1. β-Ga2O3 (C2/m), octahedral Ga site: r²SCAN on-site force constant of Ga along the softest direction 13.7 eV/Å², intermediate principal on-site spring constant k_mid of gallium 18.4 eV/Å², on-site spring constant k_max of gallium in the direction of greatest stiffness 19.8 eV/Å²
2. cubic BN (F4̄3m, no. 216), Ga_B center, electrically neutral: HSE06 diagonal element of the isotropic on-site force-constant matrix of Ga 39.0 eV/Å²
3. c-In₂O₃, Ga_In center, In(S₆) site, q = +2: r²SCAN (remark: rough, as an atom is too loosely held to be harmonic) on-site force constant of Ga along the softest direction 7.2 eV/Å², intermediate principal on-site spring constant k_mid of gallium 22.5 eV/Å², on-site spring constant k_max of gallium in the direction of greatest stiffness 24.2 eV/Å²
4. rutile GeO₂ (P4₂/mnm, no. 136), Ga_Ge center, net charge -1 e: r²SCAN on-site force constant of Ga along the softest direction 16.6 eV/Å², intermediate principal on-site spring constant k_mid of gallium 17.1 eV/Å², on-site spring constant k_max of gallium in the direction of greatest stiffness 29.1 eV/Å²
5. 4H-CSi, Ga_C center, hexagonal C position in the 4H lattice, charge q = +2, 3 unpaired e⁻: HSE06 (remark: its small supercell probably lowers the symmetry; from a small supercell, whose images affect the defect strongly) on-site force constant of Ga along the softest direction 15.5 eV/Å², intermediate principal on-site spring constant k_mid of gallium 15.7 eV/Å², on-site spring constant k_max of gallium in the direction of greatest stiffness 15.8 eV/Å²